lutetium nickel silicide LuNi$_2$Si$_3$ [I4/mmm]; WC; density of states within about 0.4 eV of the Fermi level: 0.470 states/eV per atom
copper gallium sulfide Cu$_2$Ga$_2$S$_5$ [P6$_3$/mmc]; mBEEF; density of states within about 0.4 eV of the Fermi level: 0.460 states/eV per atom
simple hexagonal Si [P6/mmm], started as P6/mmm; OFR2; density of states within about 0.4 eV of the Fermi level: 0.371 states/eV per atom
tungsten iron antimonide W$_2$Fe$_3$Sb [P6$_3$/mmc]; DFT-r2SCAN; density of states within about 0.4 eV of the Fermi level: 0.584 states/eV per atom; spin polarisation near the Fermi level: -12.14 %; largest spin moment on one atom: 2.658 μB
lanthanum indium oxide La$_4$In$_5$O$_{13}$ [Pbam]; DFT-HSE06; density of states within about 0.4 eV of the Fermi level: 0.080 states/eV per atom
GaAl$_5$N$_5$Sb [P3m1]; vdW-DF2; density of states within about 0.4 eV of the Fermi level: 0.092 states/eV per atom
Ag10AlCd [C2/m], -0.75% biaxial strain in the (010) plane; TM; density of states within about 0.4 eV of the Fermi level: 0.282 states/eV per atom
MgTaPtAu [P4/nmm]; DFT-r2SCAN; density of states within about 0.4 eV of the Fermi level: 0.548 states/eV per atom
Mo6C5 [C2/m], on the lattice of Nb6C5; HISS+SOC; density of states within about 0.4 eV of the Fermi level: 0.432 states/eV per atom
AgSbH$_6$ [P4/mmm], 67% unlike-species pairs, P4/mmm ordering; DFT-PBEsol; density of states within about 0.4 eV of the Fermi level: 0.138 states/eV per atom; energy relative to the Fm-3m order: 30.33 meV/atom
CoRu5Sn6 [C2/m], +2.4% biaxial strain in the (001) plane; DFT-r2SCAN (remark: doubtful: the cells may be in different spin or electronic states, so their differences needn't come from the stated change); density of states within about 0.4 eV of the Fermi level: 0.584 states/eV per atom; spin polarisation near the Fermi level: -41.87 %
Cu2Cr3TaS8 [R-3m]; DFT-PBEsol (remark: not the ground state); density of states within about 0.4 eV of the Fermi level: 0.313 states/eV per atom; spin polarisation near the Fermi level: 23.52 %; shear modulus (Hill average): 39.79 GPa; Young's modulus (Hill average): 104.7 GPa; elastic constant C11: 164.5 GPa; elastic constant C12: 80.75 GPa
MnIr3O8 [R-3m], +2% uniaxial strain along [11-20]; MS-B86bl; density of states within about 0.4 eV of the Fermi level: 0.648 states/eV per atom; spin polarisation near the Fermi level: 4.56 %; largest spin moment on one atom: 3.054 μB
intermetallic MnPd$_4$ [P$\bar{1}$], uniaxial strain ε = -0.5% along [010]; DFT (LDA); density of states within about 0.4 eV of the Fermi level: 1.122 states/eV per atom; largest spin moment on one atom: 3.807 μB
intermetallic Mo$_3$W$_3$Sn$_2$ [R$\bar{3}$]; DFT-PBEsol; density of states within about 0.4 eV of the Fermi level: 0.545 states/eV per atom; shear modulus (Hill average): 115.1 GPa; Young's modulus (Hill average): 298.8 GPa; elastic constant C11: 393.6 GPa; elastic constant C12: 164.8 GPa; elastic constant C13: 183.7 GPa
Ti$_4$SnSe$_6$Te$_4$ [P3m1]; rev-vdW-DF2; density of states within about 0.4 eV of the Fermi level: 0.523 states/eV per atom